First-principles data

Calculations on P impurity at the Sigma 11 (332) symmetric tilt boundary about [1$\bar{1}$0] in fcc Cu (area per solute atom of 1.20 nm²) with r2SCAN (remark: not checked against measurements) yield a free-surface segregation energy from a substitutional site in bulk Cu (negative if bound) (solute at its most stable site on either fracture surface) of -1.42 eV.
With r2SCAN on r2SCAN+rVV10 geometries, we obtain for an As atom (bonded to 3 H, and to Hf of the surface) of intact adsorbed AsH3 on pristine monoclinic HfO$_2$(001) (θ = 0.95 nm⁻²) (remark: the surface is metastable, as it has a lower form) a Bader charge of As (ground state) of 0.68 e, a Bader charge of As (with the core hole, counting its charge) of 0.50 e and an adsorbate's gain of Bader electrons with the core hole (which overstates the charge transfer) of 0.23.
Calculations on an O atom (bonded to 4 Zn; 3.05 Å from the defect) at an O vacancy (charge +2; the missing O was bonded to 1 In, 1 Ga and 2 Zn; nearest metals Zn at 2.2 Å, Ga at 2.3 Å, Zn at 2.4 Å, In at 2.6 Å and Zn at 3.4 Å) in amorphous multicomponent oxide with In, Ga and Zn cations in a mole ratio of 2:1:3 with HSE06 on r2SCAN geometries (remark: such values missed their lab check; a learned potential made the glass) yield a quadrupole coupling C_Q of ¹⁷O of -1.86 MHz.
Calculations on the wet-etch step in which aqueous HF$_2$⁻ and NH$_4$⁺ together break the Si-Ge bond of the SiGe model SiH$_2$(OH)-GeH$_3$ (3 more waters included explicitly, 1 mol dm⁻³ etchant with its components already associated, proceeds associatively) with ωB97M-V/SMD//B3LYP-D4 (remark: this method missed its lab check) yield an electronic energy of the product complex relative to the separated reactants of -153.6 kJ/mol.
Calculations on the reaction Ni(dmap)2* → Ni(dmap)* + dmap* on Ni/Si-terminated NiSi(111) precovered with 5.2 Cl per nm² (1.54 nm² cell, dmap: 1-dimethylamino-2-propoxide) with harmonic transition-state theory on r2SCAN+rVV10//rev-vdW-DF2 (remark: the same calculation in rev-vdW-DF2 missed its lab check on clean surfaces' barriers; the layer rearranges into a higher form than its reference, and a lower one may exist; the search may have missed a lower arrangement of the layer; a lower path may have been missed; may be too fast, as any rise to the separated fragments isn't counted) yield a log10 of the forward rate constant in s⁻¹ (200 °C) of 8.0, a log10 of the forward rate constant in s⁻¹ (300 °C) of 8.9, a log10 of the forward rate constant in s⁻¹ (400 °C) of 9.5 and a log10 of the reaction probability per collision from the gas (300 °C, if the layer doesn't block it) of 0.0.
With r2SCAN ΔSCF on r2SCAN+rVV10 geometries, we obtain for an F atom (in F3S, which has no bond to the surface; bonded to S; F-S 1.68 Å) of reacted SF6 (split into F3S (with no bond to the surface) and 3 × F (on Al)) on bare (111)-oriented aluminum surface (θ = 0.91 nm⁻²) (remark: not checked against measurements; other products may be lower; a charge-transfer final state, so the main line may lie higher) a core-level F 1s binding-energy shift (relative to F bonded to S in gaseous SF6, after adding the adsorbate-free surface's work function) of -6.76 eV and a final-state (screening) part of the F 1s shift (relative to F bonded to S in gaseous SF6, after adding the adsorbate-free surface's work function) of -4.40 eV.
Calculations on F adsorbed on clean Ag(111), coverage 3.5 nm⁻² (0.86 nm² supercell) with RPBE//r2SCAN+rVV10 (remark: r2SCAN+rVV10 missed its lab check on level shifts) yield a work function of 5.32 eV and a change in work function from the unmodified surface of 1.06 eV.
Calculations on solute Zr atoms in MoSi$_2$ (I4/mmm) (rich limits from the elemental reference phases or the onset of spontaneous vacancy formation, neglecting secondary compound phases) with RPBE on r2SCAN geometries (remark: the same calculation in r2SCAN missed its lab check; may not be converged with the cell's size; this route is in doubt) yield an equilibrium activation energy of diffusion by Mo vacancies, from its most stable site (Mo-rich) of 9.13 eV and an equilibrium activation energy of diffusion by Mo vacancies, from its most stable site (Si-rich) of 7.75 eV.
With PW6B95-D3(BJ)//ωB97X-D3(BJ), we obtain for the gas-phase ligand exchange Rh(EtCp)(CO)2 + Al(CH3)3 → Rh(CH3)(CO)2 + Al(EtCp)(CH3)2 (remark: not checked against measurements) a reaction enthalpy at 298 K of 144.7 kJ/mol.
Calculations on a C atom (in C4H9O; bonded to 3 H and C; one of 3 alike) of reacted tBuOH (split into C4H9O (on Si) and H (on Ge)) on (100)-oriented Si$_{0.5}$Ge$_{0.5}$ in the 2×1 dimer reconstruction with one chemisorbed H at every dimer atom (θ = 0.82 nm⁻²) with r2SCAN+rVV10 (remark: one random arrangement of the alloy; other products may be lower) yield a bond length C-H of 1.09 Å, a bond length C-C of 1.52 Å and a height above the adsorbate-free surface's top heavy atom of 3.1 Å.
With r2SCAN+rVV10, we obtain for the reaction HCl(g) → Cl* + H* (dissociative adsorption; Cl goes to the Al adatom and H to the N rest atom) at an adatom and the nearest rest atom (bare Al and bare N) on clean AlN(000-1)-2×2 with Al adatoms (1.00 nm² cell) (remark: this method missed its lab check on barriers; no saddle was found) an activation barrier (from the start of the path) of 0.00 eV.
Calculations on water-induced Si–Si bond scission in the Si(OH)$_3$-SiH$_2$SiH$_3$ cluster model of silicon in aqueous solution (3 additional explicit water molecules, pure water, associative mechanism) with ωB97M-V/C-PCM//B3LYP-D4 (remark: this method missed its lab check) yield a Gibbs energy of the reactant complex relative to the separated reactants (25 °C) of 13.8 kJ/mol, a Gibbs energy of the first intermediate relative to the separated reactants (adduct, 25 °C) of 56.4 kJ/mol, a Gibbs energy of the second transition state relative to the separated reactants (Si-Si breaks and H transfer, 25 °C) of 96.8 kJ/mol, a Gibbs energy of the second intermediate relative to the separated reactants (with the bond broken and a new group on the center, 25 °C) of 65.1 kJ/mol, a Gibbs energy of the third transition state relative to the separated reactants (2 H transfers, 25 °C) of 74.7 kJ/mol and a Gibbs energy of the product complex relative to the separated reactants (25 °C) of -94.0 kJ/mol.
Calculations on P in an interstitial position in NbSi$_2$ (P6$_2$22) (ground-state configuration, P adjacent to 4 Si and 4 Nb) with r2SCAN (remark: rough, from a coarse k-mesh) yield a relaxation volume of 15.5 Å³.
With r2SCAN+rVV10 with PBEsol's Born charges and ε∞, we obtain for perovskite SrZrO3 with 1 Bi for Sr and 1 Na for Sr in 8 formula units (lowest arrangement found, stress-free, space group P1, pseudocubic axes a ≤ b ≤ c, single domain at 0 K and fixed strain) (remark: not checked against measurements; functionals give different space groups; the cell is polar, so this may be a frozen ferroelectric's response; its force constants are noisier than usual) a polarization induced by 1 MV/cm (along c, in the softer sense) of 3.66 μC/cm² and an energy density stored at 1 MV/cm (along c, in the softer sense) of 1.87 J/cm³.
Calculations on an O atom (bonded to 3 In and 1 Ga; 2.78 Å from the defect) at an O vacancy holding two H (charge 0; as two H on metals; the missing O was bonded to 2 In, 1 Ga and 1 Zn; nearest metals In at 2.0 Å, In at 2.2 Å, Ga at 2.3 Å, Zn at 2.8 Å and Ga at 3.3 Å) in amorphous multicomponent oxide with In, Ga and Zn cations in a mole ratio of 3:1:2 with r2SCAN (remark: not checked against measurements; a learned potential made the glass; includes a lasting rearrangement of the glass; with the core hole its sign may differ) yield an initial-state O 1s binding-energy shift (relative to its element's mean in the defect-free film) of 0.22 eV and an initial-state O 1s binding-energy shift (relative to the same atom without the defect) of -0.02 eV.
Calculations on a surface Co atom (bonded to H and 9 Co, and to C of the adsorbate; level with the adsorbate-free surface's top heavy atom) beside intact adsorbed CoCp2 on bare (0001)-oriented cobalt surface (θ = 1.19 nm⁻²) with r2SCAN ΔSCF on r2SCAN+rVV10 geometries (remark: its lab check passed, but had no case like this; partly dissociated, with a bond stretched by over 18%; at best metastable, as a reacted form is lower; about the mean of a spin-split line) yield a core-level Co 2p3/2 binding-energy shift (relative to the substrate's own line) of -0.08 eV, an initial-state part of the Co 2p3/2 shift (relative to the substrate's own line) of -0.14 eV and a final-state (screening) part of the Co 2p3/2 shift (relative to the substrate's own line) of 0.06 eV.
With ωB97X-D3(BJ), we obtain for the reactant complex of the gas-phase reaction Si(CH3)2(N(CH3)2)2 + Si(OH)3(Si(OH)3) → Si(CH3)2(N(CH3)2)(Si(OH)3) + Si(OH)3(N(CH3)2) (singlet; second reactant: a molecular model of an oxygen vacancy, which is an Si-Si bond; surface modeled: silica) an entropy at 298 K and 1 bar relative to the separated reactants of -211.9 J/(mol K) and a total Hirshfeld charge on the first reactant's atoms of 0.22 e.
Calculations on the transition state of the gas-phase ligand exchange Cu(iPr-amd) + SiH(CH3)3 → CuH + Si(CH3)3(N(C(CH3)(NCH(CH3)2))(CH(CH3)2)) (singlet path; iPr-amd: N,N'-diisopropylacetamidinate) with ωB97X-D3(BJ) yield a magnitude of the imaginary frequency of 170 cm-1, a Cu-Si distance (additional bond between the two reactants) of 2.35 Å, a Cu-Si Mayer bond order (additional bond between the two reactants) of 0.55 and a total Hirshfeld charge on the first reactant's atoms of 0.18 e.
Calculations on a lone Ta atom on unsupported monolayer 1H-MoS$_2$ with one S vacancy on the upper face, under 2% in-plane biaxial tension (adsorbed from above) with r2SCAN+rVV10 (remark: this method missed its lab check) yield a height above the sheet's mid-plane of 1.72 Å.
With harmonic transition-state theory on RPBE//rev-vdW-DF2, we obtain for the decomposition of surface-bound IrO(CH$_2$CHCHCH$_2$) to surface-bound Ir(CH$_2$CHCHCH$_2$) and oxygen adatom on Ir(100) a log10 of the forward rate constant in s⁻¹ (200 °C) of 4.8, a log10 of the forward rate constant in s⁻¹ (300 °C) of 6.2, a log10 of the forward rate constant in s⁻¹ (400 °C) of 7.1 and a log10 of the backward rate constant in s⁻¹ (300 °C, per site at unit coverages) of 4.0.
Calculations on the reaction Ti(CH3NCH2)(N(CH3)2)3* → Ti(N(CH3)2)3* + CH3NCH2* on Si/Ti-terminated C54-TiSi2(131) (axes a < b < c) with harmonic transition-state theory on optB88-vdW//rev-vdW-DF2 (remark: the same calculation in rev-vdW-DF2 missed its lab check on barriers) yield a log10 of the forward rate constant in s⁻¹ (200 °C) of 9.8, a log10 of the forward rate constant in s⁻¹ (300 °C) of 10.4, a log10 of the forward rate constant in s⁻¹ (400 °C) of 10.8 and a log10 of the backward rate constant in s⁻¹ (300 °C, per site at unit coverages) of -1.8.
Calculations on a Ga atom (bonded to 4 O; 2.55 Å from the defect) at interstitial H (charge +1; as a hydroxyl; nearest metals Ga at 2.4 Å, Ga at 2.5 Å, Ga at 2.6 Å, In at 2.8 Å and Ga at 2.8 Å) in amorphous ternary oxide containing indium and gallium in a mole ratio of 1 to 5 with r2SCAN (remark: such values missed their lab check; a learned potential made the glass) yield a quadrupole coupling C_Q of ⁷¹Ga of 16.8 MHz and a field-gradient asymmetry η of 0.82.
With r2SCAN+rVV10, we obtain for the band of the bend of OH bonded to two Zn (mixed with the twist of SiH2 bonded to two O; the higher in wavenumber of 2 such; one mode per cell) at the reacting site after the step O-H* + O-SiH2(NEt2)* → (O)2SiH2* + HNEt2 (earlier: SiH2(NEt2)2 binds at O-H and loses NEt2 as HNEt2) on amorphous InGaZnO$_4$ with 6.9 OH/nm² (1.2 nm² surface cell) (remark: one small patch, and a learned potential made the glass; the product may have lower forms) a share of the named motion in the band of 51 %.
Calculations on the etch step (*N)(*O)2SiF + H2O(g) → (*N)(*O)SiF(OH) + *OH (H2O breaking the Si-O back bond) on NH$_2$/OH/NH-terminated a-Si$_2$N$_2$O (1.7, 3.4 and 3.4 groups/nm², respectively) (Si with F at 1.59 Å, O at 1.62 and 1.62 Å and N at 1.70 Å in the initial state, 1.62 Å bond ruptured, 1.18 nm² per cell) with HSE06-D3(BJ)//r2SCAN+rVV10 (remark: not checked against measurements; one patch of a glass that a learned potential made; one site of one small amorphous model; the surface is metastable, as it has a lower form) yield an adsorption energy before reaction (negative if bound) of -0.81 eV.